DD-PBE0 on HSE06 geometries run on monoclinic hafnium dioxide, V_O-La_Hf complex, charge 0, spin 1/2, on the O site with 3 Hf at a mean 2.08 Å, about C1 symmetry, nucleus: Hf with 6 O at 2.06 to 2.17 Å, with the most spin (remark: hardly checked against measurements for such a metal; the orbital term is left out, and may be large; the isotropic part lacks core polarization) finished: Hf-177 isotropic HFCC = 162 MHz, ¹⁷⁷Hf anisotropic hyperfine parameter b (A∥ = a + 2b) = 12.6 MHz
HSE06 hybrid DFT run on monoclinic hafnium zirconate (Pc), La_Hf, polar orthorhombic phase, Hf and Zr in alternate (001) planes, charge +1, spin 1, about C1 symmetry, nucleus: Hf with 7 O at 2.01 to 2.24 Å, 2.2 Å from the atom with the most spin (remark: a lower, rearranged state exists; the defect's images may have set the spin's place; the isotropic part lacks core polarization) finished: Hf-177 isotropic HFCC = -11.3 MHz, ¹⁷⁷Hf anisotropic hyperfine parameter b (A∥ = a + 2b) = -0.40 MHz